{"formula": "Zn2InNbN4", "sg": "Pmn21", "case": "(010) surface", "xc": "r2SCAN+rVV10", "ionisation energy [eV]": 5.82}
{"formula": "Cu₂Si₂O₅", "sg": "C2", "xc": "DFT-r2SCAN", "computed VBM–CBM gap [eV]": 2.08}